Calculated properties

NbSiSb [P4/nmm] was studied in r2SCAN+SOC (remark: The undoped crystal's own electrons and holes change the coefficient by 10 μV/K or more up to 10²¹ per cm³ at 300 K, up to 10²¹ at 600 K and up to 10²¹ at 900 K, and the second set's often at heavier doping and lower temperature too. Those values, of which some even have their sign reversed, hang on the overlap, and on giving electrons and holes the same relaxation time. HSE06 gives these bands no gap), where its intrinsic carrier density at 300 K equals 7.5e+20 cm⁻³, its intrinsic carrier density at 600 K equals 8.1e+20 cm⁻³ and its intrinsic carrier density at 900 K equals 9e+20 cm⁻³.
Within HSE06+SOC, lanthanum gold antimonide (LaAuSb) [P63/mmc] is found to have an intrinsic carrier density at 300 K of 2.1e+19 cm⁻³, an intrinsic carrier density at 600 K of 4.2e+19 cm⁻³ and an intrinsic carrier density at 900 K of 7.6e+19 cm⁻³.
Within r2SCAN+SOC, AgScSnS4 [Imma] (remark: The undoped crystal's own electrons and holes change the coefficient by 10 μV/K or more up to 10¹⁹ per cm³ at 600 K and up to 10²⁰ at 900 K, and the second set's often at heavier doping and lower temperature too. Those values, of which some even have their sign reversed, hang on the gap, and on giving electrons and holes the same relaxation time. r2SCAN usually makes a gap too narrow. HSE06 gives these bands a gap of 0.92 eV) is found to have an intrinsic carrier density at 300 K of 9.9e+15 cm⁻³, an intrinsic carrier density at 600 K of 1.1e+18 cm⁻³ and an intrinsic carrier density at 900 K of 8e+18 cm⁻³.
Within HSE06+SOC, YPtGe2 [Immm] is found to have an intrinsic carrier density at 300 K of 3.1e+21 cm⁻³, an intrinsic carrier density at 600 K of 3.2e+21 cm⁻³ and an intrinsic carrier density at 900 K of 3.2e+21 cm⁻³.
MgHgS2 [P3m1] was studied in HSE06+SOC, where its intrinsic carrier density at 900 K equals 9.9e+14 cm⁻³.
hafnium aluminum carbide (HfAl4C4) [P-3m1] was studied in r2SCAN+SOC (remark: The undoped crystal's own electrons and holes change the coefficient by 10 μV/K or more up to 10²¹ per cm³ at 300 K, up to 10²¹ at 600 K and up to 10²¹ at 900 K, and the second set's often at heavier doping and lower temperature too. Those values, of which some even have their sign reversed, hang on the overlap, and on giving electrons and holes the same relaxation time. r2SCAN can close a real gap. HSE06 gives these bands no gap), where its intrinsic carrier density at 300 K equals 7.5e+20 cm⁻³, its intrinsic carrier density at 600 K equals 7.9e+20 cm⁻³ and its intrinsic carrier density at 900 K equals 8.4e+20 cm⁻³.
Within HSE06, antiperovskite Er3AlC is found to have an intrinsic carrier density at 300 K of 1.2e+20 cm⁻³, an intrinsic carrier density at 600 K of 1.6e+20 cm⁻³ and an intrinsic carrier density at 900 K of 2.3e+20 cm⁻³.
Within r2SCAN+SOC, half-Heusler YNiBi (remark: The undoped crystal's own electrons and holes change the coefficient by 10 μV/K or more up to 10¹⁸ per cm³ at 300 K, up to 10¹⁹ at 600 K and up to 10²⁰ at 900 K, and the second set's often at heavier doping and lower temperature too. Those values, of which some even have their sign reversed, hang on the gap, and on giving electrons and holes the same relaxation time. HSE06 gives these bands a gap of 0.17 eV) is found to have an intrinsic carrier density at 300 K of 5.8e+17 cm⁻³, an intrinsic carrier density at 600 K of 1.2e+19 cm⁻³ and an intrinsic carrier density at 900 K of 4.3e+19 cm⁻³.
Within r2SCAN+SOC, CdAl4Sb4S [R3m] (remark: The undoped crystal's own electrons and holes change the coefficient by 10 μV/K or more up to 10¹⁸ per cm³ at 900 K, and the second set's often at heavier doping and lower temperature too. Those values hang on the gap, and on giving electrons and holes the same relaxation time. r2SCAN usually makes a gap too narrow. HSE06 gives these bands a gap of 1.14 eV) is found to have an intrinsic carrier density at 600 K of 4.2e+15 cm⁻³ and an intrinsic carrier density at 900 K of 1.3e+17 cm⁻³.
Within r2SCAN+SOC, CsLuCdTe3 [Cmcm] is found to have an intrinsic carrier density at 900 K of 3.2e+15 cm⁻³.
Within HSE06+SOC, copper oxide (Cu2O3) [Fdd2] is found to have an intrinsic carrier density at 900 K of 7.6e+16 cm⁻³.
Within r2SCAN+SOC, SrAg4Sb2 [R-3m] (remark: The undoped crystal's own electrons and holes change the coefficient by 10 μV/K or more up to 10²¹ per cm³ at 300 K, up to 10²¹ at 600 K and up to 10²¹ at 900 K, and the second set's often at heavier doping and lower temperature too. Those values, of which some even have their sign reversed, hang on the overlap, and on giving electrons and holes the same relaxation time. r2SCAN can close a real gap. HSE06 gives these bands no gap) is found to have an intrinsic carrier density at 300 K of 4.9e+20 cm⁻³, an intrinsic carrier density at 600 K of 5.1e+20 cm⁻³ and an intrinsic carrier density at 900 K of 5.5e+20 cm⁻³.
WMo3Se8 [P-6m2] was studied in r2SCAN+SOC (remark: The undoped crystal's own electrons and holes change the coefficient by 10 μV/K or more up to 10¹⁸ per cm³ at 900 K, and the second set's often at heavier doping and lower temperature too. Those values hang on the gap, and on giving electrons and holes the same relaxation time. r2SCAN usually makes a gap too narrow), where its intrinsic carrier density at 600 K equals 1.2e+16 cm⁻³ and its intrinsic carrier density at 900 K equals 5.5e+17 cm⁻³.
Within r2SCAN+SOC, PdSb2 [Pa-3] (remark: The undoped crystal's own electrons and holes change the coefficient by 10 μV/K or more up to 10²¹ per cm³ at 300 K, up to 10²¹ at 600 K and up to 10²¹ at 900 K, and the second set's often at heavier doping and lower temperature too. Those values hang on the overlap, and on giving electrons and holes the same relaxation time. HSE06 gives these bands no gap) is found to have an intrinsic carrier density at 300 K of 7.8e+20 cm⁻³, an intrinsic carrier density at 600 K of 8.6e+20 cm⁻³ and an intrinsic carrier density at 900 K of 9.9e+20 cm⁻³.
Th2Re2Si2C [C2/m] was studied in r2SCAN+SOC (remark: The undoped crystal's own electrons and holes change the coefficient by 10 μV/K or more up to 10²¹ per cm³ at 300 K, up to 10²¹ at 600 K and up to 10²¹ at 900 K, and the second set's often at heavier doping and lower temperature too. Those values, of which some even have their sign reversed, hang on the overlap, and on giving electrons and holes the same relaxation time. r2SCAN can close a real gap. HSE06 gives these bands no gap), where its intrinsic carrier density at 300 K equals 5e+20 cm⁻³, its intrinsic carrier density at 600 K equals 6.7e+20 cm⁻³ and its intrinsic carrier density at 900 K equals 9e+20 cm⁻³.
Within r2SCAN+SOC, NiSiTe [Pca21] (remark: The undoped crystal's own electrons and holes change the coefficient by 10 μV/K or more up to 10²¹ per cm³ at 300 K, up to 10²¹ at 600 K and up to 10²¹ at 900 K, and the second set's often at heavier doping and lower temperature too. Those values hang on the overlap, and on giving electrons and holes the same relaxation time. r2SCAN can close a real gap. HSE06 gives these bands no gap) is found to have an intrinsic carrier density at 300 K of 3e+20 cm⁻³, an intrinsic carrier density at 600 K of 3.7e+20 cm⁻³ and an intrinsic carrier density at 900 K of 4.8e+20 cm⁻³.
Within r2SCAN+SOC, pyrite-type RuS2 [Pa-3] (remark: The undoped crystal's own electrons and holes change the coefficient by 10 μV/K or more up to 10¹⁸ per cm³ at 600 K and up to 10¹⁹ at 900 K, and the second set's often at heavier doping and lower temperature too. Those values, of which some even have their sign reversed, hang on the gap, and on giving electrons and holes the same relaxation time. r2SCAN usually makes a gap too narrow. HSE06 gives these bands a gap of 1.72 eV) is found to have an intrinsic carrier density at 600 K of 4.5e+16 cm⁻³ and an intrinsic carrier density at 900 K of 1.4e+18 cm⁻³.
Within r2SCAN+SOC, barium strontium calcium telluride (Ba2SrCa3Te6) [C2/m] is found to have an intrinsic carrier density at 900 K of 3e+15 cm⁻³.
intermetallic Ta3Ga2 [P4/mbm] was studied in HSE06+SOC, where its intrinsic carrier density at 300 K equals 6.4e+21 cm⁻³, its intrinsic carrier density at 600 K equals 6.4e+21 cm⁻³ and its intrinsic carrier density at 900 K equals 6.4e+21 cm⁻³.
Within r2SCAN+SOC, Ga5As3S3 [Pmm2] is found to have an intrinsic carrier density at 900 K of 9.3e+15 cm⁻³.
copper tantalum oxide (CuTaO3) [Pnma] was studied in r2SCAN+SOC (remark: The undoped crystal's own electrons and holes change the coefficient by 10 μV/K or more up to 10¹⁸ per cm³ at 600 K and up to 10²⁰ at 900 K, and the second set's often at heavier doping and lower temperature too. Those values, of which some even have their sign reversed, hang on the gap, and on giving electrons and holes the same relaxation time. r2SCAN usually makes a gap too narrow. HSE06 gives these bands a gap of 2.03 eV; The holes are so heavy that they may hop rather than move in bands, which the calculation assumes), where its intrinsic carrier density at 600 K equals 1.6e+17 cm⁻³ and its intrinsic carrier density at 900 K equals 5.5e+18 cm⁻³.
Within HSE06+SOC, NiPt2Se6 [C2/m] is found to have an intrinsic carrier density at 300 K of 3.2e+18 cm⁻³, an intrinsic carrier density at 600 K of 3.3e+19 cm⁻³ and an intrinsic carrier density at 900 K of 9.3e+19 cm⁻³.
RuAsP [Pmn21] was studied in r2SCAN+SOC (remark: The undoped crystal's own electrons and holes change the coefficient by 10 μV/K or more up to 10¹⁸ per cm³ at 600 K and up to 10¹⁹ at 900 K, and the second set's often at heavier doping and lower temperature too. Those values hang on the gap, and on giving electrons and holes the same relaxation time. r2SCAN usually makes a gap too narrow. HSE06 gives these bands a gap of 0.98 eV), where its intrinsic carrier density at 300 K equals 3.1e+14 cm⁻³, its intrinsic carrier density at 600 K equals 3.8e+17 cm⁻³ and its intrinsic carrier density at 900 K equals 6.5e+18 cm⁻³.
ZrCoBi [F-43m] was studied in r2SCAN+SOC (remark: The undoped crystal's own electrons and holes change the coefficient by 10 μV/K or more up to 10¹⁹ per cm³ at 900 K, and the second set's often at heavier doping and lower temperature too. Those values hang on the gap, and on giving electrons and holes the same relaxation time. HSE06 gives these bands a gap of 1.24 eV), where its intrinsic carrier density at 600 K equals 1.4e+16 cm⁻³ and its intrinsic carrier density at 900 K equals 9.6e+17 cm⁻³.